Simulation summary

single Ru adatom on the Cu(100) surface whose outermost layer is one-quarter Ag | r²SCAN+rVV10 (remark: the adatom is metastable, as it's lower once it enters or rearranges the surface; the added element's arrangement is assumed) | energy change on exchange with a surface atom -0.571 eV